First-principles data

Task: estimate the LDA+U result for BaCu₂O₄Se₂Sr₃ (space group I4mm, #107) (remark: doubtful: it includes the strain energy of another functional's geometry).
Answer: energy of mixing from Ba2CuO2Se and Sr2CuO2Se in the P4/mmm structure 5.643 meV/atom